Simulation summary

α-alumina, Ga–Mg defect pair (GaAl–MgAl), charge +1, spin 1, about C1 symmetry, nucleus: O with 4 Al at 1.87 to 2.01 Å, 2.5 Å from the atom with the most spin by DD-PBE0 on HSE06 geometries => isotropic hyperfine parameter a for ¹⁷O -8.22 MHz, ¹⁷O dipolar hyperfine coupling T (A∥ = a$_{iso}$ + 2T) -9.01 MHz, quadrupolar coupling constant χ of oxygen-17 -1.06 MHz, spin-up minus spin-down electron count in the atom's Voronoi cell 0.100 electrons
ferroelectric orthorhombic hafnium oxide, Mg–vacancy defect pair (MgHf–VO), charge +1, spin 1/2, on the O site with 3 Hf at a mean 2.10 Å, about C1 symmetry, nucleus: O with 1 Mg at 2.06 Å and 3 Hf at 2.10 to 2.21 Å, 2.86 Å from the atom with the most spin by DD-PBE0 on HSE06 geometries (remark: this charge is never the stable one; the electron may be partly the host's own) => isotropic hyperfine parameter a for ¹⁷O -3.33 MHz, ¹⁷O dipolar hyperfine coupling T (A∥ = a$_{iso}$ + 2T) -3.77 MHz, spin-up minus spin-down electron count in the atom's Voronoi cell 0.020 electrons
monoclinic zirconia (space group P2$_{1}$/c, no. 14), Ge–Hf defect pair (GeZr–HfZr), charge -1, spin 1/2, about C1 symmetry, nucleus: O with 1 Ge at 1.84 Å and 2 Zr at 2.10 to 2.18 Å, 1.84 Å from the atom with the most spin by HSE06 (remark: this charge is never the stable one) => isotropic hyperfine parameter a for ¹⁷O -63.7 MHz, ¹⁷O dipolar hyperfine coupling T (A∥ = a$_{iso}$ + 2T) -13.1 MHz, quadrupolar coupling constant χ of oxygen-17 -4.66 MHz, asymmetry of the EFG tensor 0.31, spin-up minus spin-down electron count in the atom's Voronoi cell 0.079 electrons, l = 0 projected spin population in the atom's PAW sphere 0.008 electrons
ordered Hf$_{0.5}$Zr$_{0.5}$O$_{2}$ (space group Pc, no. 7), Ga–N defect pair (GaHf–NO), polar orthorhombic phase, Hf and Zr in alternate (001) planes, charge +3, spin 1/2, on the O site with 1 Hf and 2 Zr at a mean 2.11 Å, about C1 symmetry, nucleus: O with 1 Ga at 1.88 Å, 2 Zr at 2.17 to 2.27 Å and 1 Hf at 2.25 Å, 2.83 Å from the atom with the most spin by r2SCAN on HSE06 geometries (remark: in a test radical the isotropic part was over 25% off the all-electron value) => isotropic hyperfine parameter a for ¹⁷O -3.18 MHz, ¹⁷O dipolar hyperfine coupling T (A∥ = a$_{iso}$ + 2T) -2.38 MHz